Computed values

We ran transition-state theory on rev-vdW-DF2//r²SCAN+rVV10 on the reaction [C2H5O]* + Ru(tmm)(CO)3 → [C2H5O]Ru(tmm)(CO)2* + CO (Ru(tmm)(CO)3 = tricarbonyl(trimethylenemethane)ruthenium) at a full inhibitor layer of ethanol (bound by EtOH + OH* → C2H5O* + H2O; 4.7 per nm²) on amorphous Ta<sub>2</sub>O<sub>5</sub> with 4.7 OH/nm² (surface cell area 1.27 nm², p = 10 Pa) (remark: not checked against measurements; from a constrained structure, not a true saddle; one patch of a glass that a learned potential made; the slab has a lower form; the true top may be higher; with estimated vibrations) and found that its Arrhenius parameter E<sub>a</sub> for the rate constant from the adsorbed state at 250 °C is 2.17 eV, its log10 of the rate constant from the adsorbed state in s⁻¹ at 250 °C is -8.1 and its log10 of the reactive uptake coefficient at 250 °C is -22.8.
When the reaction O-H* + HfCp(OMe)3 → O-Hf(C5H5)(OMe)2* + MeOH (HfCp(OMe)3 = (cyclopentadienyl)trimethoxohafnium) at a full inhibitor layer of acetic acid (bound by AcOH + OH* → C2H3O2* + H2O; 3.4 per nm²), less one molecule per cell, on amorphous SiO<sub>2</sub> with 4.1 OH/nm² (surface cell area 1.45 nm², p = 10 Pa) is calculated with transition-state theory on optB88-vdW//r²SCAN+rVV10 (remark: not checked against measurements; one patch of a glass that a learned potential made; the slab has a lower form; with estimated vibrations), the Arrhenius parameter E<sub>a</sub> for the rate constant from the adsorbed state at 250 °C is 0.41 eV, the log10 of the rate constant from the adsorbed state in s⁻¹ at 250 °C is 9.2, the log10(k_−1/s⁻¹) for the reverse step at 250 °C is 7.5, the E<sub>A</sub> (Arrhenius) for volatile product desorption at 250 °C is 0.50 eV, the 250 °C desorption rate constant of the gaseous product, as log10(k/s⁻¹) is 12.1 and the log10 of the reactive uptake coefficient at 250 °C is -0.9.